DFT results

Nb10Ga3Sn3 (P1), neutral Ga vacancy (next to 2 Ga and 8 Nb), 32-atom cell, from the pure elements by GGA-PBEsol -> formation energy 3.3 eV
BaCuO₄ (P1̄) by HSE -> lattice constant a 4.732 Å, lattice constant b 6.175 Å, lattice constant c 6.089 Å, density 5.074 g/cm³, mean distance to the nearest neighbour 1.760 Å, mean distance from Ba to its 6 nearest neighbours 2.720 Å